Simulation summary

r²SCAN on HSE06 geometries gives the (Y_Al + Mg_Al) complex in alpha-alumina (space group R-3c) (charge +1, spin 1, about C1 symmetry, nucleus: O with 3 Al at 1.89 to 1.95 Å, 1 O at 2.16 Å and 1 Mg at 2.41 Å, 2.76 Å from the atom with the most spin) (remark: in a test radical the isotropic part was over 25% off the all-electron value) an isotropic ¹⁷O hyperfine coupling a of -43.7 MHz and an axial ¹⁷O hyperfine coupling b (A∥ = a + 2b) of -44.3 MHz. HSE06 predicts that a Rh_In center in cubic indium oxide (charge +2, spin 1, on the In site with 6 O at a mean 2.18 Å, about Ci symmetry, nucleus: O with 4 In at 2.10 to 2.29 Å, 3.99 Å from the atom with the most spin, mean of 2 alike) has an isotropic ¹⁷O hyperfine coupling a of -2.69 MHz, an axial ¹⁷O hyperfine coupling b (A∥ = a + 2b) of -1.55 MHz, a quadrupole coupling eQVzz/h of ¹⁷O of -1.61 MHz, a field-gradient asymmetry η of 0.46, a net spin on the atom (in its Voronoi cell) of 0.030 electrons and a net s spin on the atom (in its PAW sphere) of 0.001 electrons. DD-PBE0 on HSE06 geometries gives a Sr_Ga center in β-gallium oxide (space group C2/m) (charge +2, spin 3/2, on the Ga site with 6 O at a mean 2.00 Å, about Cs symmetry, nucleus: O with 3 Ga at 1.92 to 2.07 Å, 5.18 Å from the atom with the most spin) (remark: a lower, rearranged state exists; a state with opposed spins is lower; the ground state is unsure) an isotropic ¹⁷O hyperfine coupling a of -28.3 MHz, an axial ¹⁷O hyperfine coupling b (A∥ = a + 2b) of -23.5 MHz, a quadrupole coupling eQVzz/h of ¹⁷O of -3.25 MHz and a net spin on the atom (in its Voronoi cell) of 0.431 electrons. PBEsol on HSE06 geometries predicts that Ga on Hf's site next to interstitial H in HfZrO4 (space group Pc) (polar orthorhombic phase, Hf and Zr in alternate (001) planes, charge -1, spin 1/2, about C1 symmetry, nucleus: O with 1 H at 1.02 Å, 2 Zr at 2.17 to 2.29 Å and 1 Hf at 2.19 Å, 2.91 Å from the atom with the most spin) (remark: this charge is never the stable one) has an isotropic ¹⁷O hyperfine coupling a of -61.7 MHz, an axial ¹⁷O hyperfine coupling b (A∥ = a + 2b) of -11.8 MHz, a quadrupole coupling eQVzz/h of ¹⁷O of -4.99 MHz and a net spin on the atom (in its Voronoi cell) of 0.075 electrons. PBEsol on HSE06 geometries predicts that the (Zr_Hf + Sc_Hf) complex in monoclinic hafnium oxide (charge +1, spin 1, about C1 symmetry, nucleus: O with 1 Zr at 2.04 Å, 1 Hf at 2.07 Å and 1 Sc at 2.16 Å, 2.56 Å from the atom with the most spin) has an isotropic ¹⁷O hyperfine coupling a of -5.47 MHz, an axial ¹⁷O hyperfine coupling b (A∥ = a + 2b) of -11.3 MHz, a quadrupole coupling eQVzz/h of ¹⁷O of -2.64 MHz and a net spin on the atom (in its Voronoi cell) of 0.151 electrons. PBEsol on HSE06 geometries predicts that Zr on Si's site next to interstitial O in α-quartz SiO2 (space group P3221) (charge -1, spin 1/2, about C1 symmetry, nucleus: O with 1 Si at 1.79 Å, 1 O at 2.04 Å and 1 Zr at 2.06 Å, part of the defect and with the most spin) has an isotropic ¹⁷O hyperfine coupling a of -18.4 MHz, an axial ¹⁷O hyperfine coupling b (A∥ = a + 2b) of -86.9 MHz, a quadrupole coupling eQVzz/h of ¹⁷O of -7.22 MHz and a net spin on the atom (in its Voronoi cell) of 0.541 electrons. HSE06 gives interstitial O next to interstitial O in cubic Y2O3 (space group Ia-3) (charge +1, spin 1/2, about C1 symmetry, nucleus: O with 4 Y at 2.22 to 2.35 Å, 2.95 Å from the atom with the most spin) an isotropic ¹⁷O hyperfine coupling a of -2.29 MHz, an axial ¹⁷O hyperfine coupling b (A∥ = a + 2b) of -2.86 MHz, a quadrupole coupling eQVzz/h of ¹⁷O of 0.78 MHz, a field-gradient asymmetry η of 0.29, a net spin on the atom (in its Voronoi cell) of 0.015 electrons and a net p spin on the atom (in its PAW sphere) of 0.014 electrons. HSE06 gives a Cu_Mg center in B1 magnesium oxide (charge 0, spin 1/2, about D4h symmetry, nucleus: O with 5 Mg at 2.06 to 2.10 Å and 1 Cu at 2.16 Å, 2.16 Å from the atom with the most spin, mean of 4 alike) an isotropic ¹⁷O hyperfine coupling a of -9.25 MHz, an axial ¹⁷O hyperfine coupling b (A∥ = a + 2b) of -4.62 MHz, a quadrupole coupling eQVzz/h of ¹⁷O of -1.02 MHz, a field-gradient asymmetry η of 0.16, a net spin on the atom (in its Voronoi cell) of 0.020 electrons and a net s spin on the atom (in its PAW sphere) of 0.001 electrons. DD-PBE0 on HSE06 geometries gives Os on Ti's site in rutile TiO2 (space group P42/mnm) (charge -1, spin 1/2, about C2h symmetry, nucleus: O with 2 Ti at 1.87 to 1.93 Å and 1 Os at 2.06 Å, 2.06 Å from the atom with the most spin, mean of 2 alike) an isotropic ¹⁷O hyperfine coupling a of -0.55 MHz, an axial ¹⁷O hyperfine coupling b (A∥ = a + 2b) of 0.55 MHz, a quadrupole coupling eQVzz/h of ¹⁷O of -3.74 MHz and a net spin on the atom (in its Voronoi cell) of 0.003 electrons. r²SCAN on HSE06 geometries gives a P_Si center in zircon-type ZrSiO4 (charge 0, spin 1/2, about Cs symmetry, nucleus: O with 1 Si at 1.61 Å and 2 Zr at 2.19 Å, 2.19 Å from the atom with the most spin) (remark: this charge is never the stable one; in a test radical the isotropic part was over 25% off the all-electron value) an isotropic ¹⁷O hyperfine coupling a of 2.44 MHz and an axial ¹⁷O hyperfine coupling b (A∥ = a + 2b) of -1.01 MHz. PBEsol on HSE06 geometries predicts that the (v_O + Ti_Hf) complex in hafnon (hafnium silicate) (charge -1, spin 1/2, about Cs symmetry, nucleus: O with 1 Si at 1.61 Å, 1 Ti at 2.13 Å and 1 Hf at 2.20 Å, 2.13 Å from the atom with the most spin, mean of 2 alike) has an isotropic ¹⁷O hyperfine coupling a of 7.00 MHz, an axial ¹⁷O hyperfine coupling b (A∥ = a + 2b) of -1.97 MHz and a net spin on the atom (in its Voronoi cell) of 0.023 electrons. PBEsol on HSE06 geometries gives the (La_Zr + La_Zr) complex in m-zirconia (charge -1, spin 1/2, about C1 symmetry, nucleus: O with 3 Zr at 2.06 to 2.15 Å, 2.56 Å from the atom with the most spin) (remark: this charge is never the stable one) an isotropic ¹⁷O hyperfine coupling a of -9.75 MHz, an axial ¹⁷O hyperfine coupling b (A∥ = a + 2b) of -15.1 MHz and a net spin on the atom (in its Voronoi cell) of 0.097 electrons. HSE06 predicts that a Co_La center in hexagonal lanthanum oxide (charge -1, spin 3/2, about C3v symmetry, nucleus: O with 5 La at 2.41 to 2.82 Å, 3.55 Å from the atom with the most spin, mean of 3 alike) has an isotropic ¹⁷O hyperfine coupling a of -0.24 MHz, an axial ¹⁷O hyperfine coupling b (A∥ = a + 2b) of -0.34 MHz, a quadrupole coupling eQVzz/h of ¹⁷O of 1.44 MHz, a field-gradient asymmetry η of 0.14, a net spin on the atom (in its Voronoi cell) of 0.002 electrons and a net p spin on the atom (in its PAW sphere) of 0.002 electrons. PBEsol on HSE06 geometries gives the (Na_Zn + Na_Zn) complex in wurtzite zinc oxide (space group P6_3mc) (charge -1, spin 1/2, about Cs symmetry, nucleus: O with 2 Zn at 1.98 Å and 2 Na at 2.25 to 2.27 Å, with the most spin) (remark: another electronic state than HSE06's) an isotropic ¹⁷O hyperfine coupling a of -12.5 MHz, an axial ¹⁷O hyperfine coupling b (A∥ = a + 2b) of -49.9 MHz, a quadrupole coupling eQVzz/h of ¹⁷O of -3.83 MHz and a net spin on the atom (in its Voronoi cell) of 0.356 electrons. PBEsol on HSE06 geometries gives a Fe_Ge center in argutite (germanium dioxide) (charge +1, spin 3/2, about D2h symmetry, nucleus: O with 3 Ge at 1.88 to 1.91 Å, 3.92 Å from the atom with the most spin, mean of 8 alike) (remark: not a gapped ground state in this method) an isotropic ¹⁷O hyperfine coupling a of -0.26 MHz, an axial ¹⁷O hyperfine coupling b (A∥ = a + 2b) of -0.59 MHz, a quadrupole coupling eQVzz/h of ¹⁷O of 7.67 MHz and a net spin on the atom (in its Voronoi cell) of 0.009 electrons.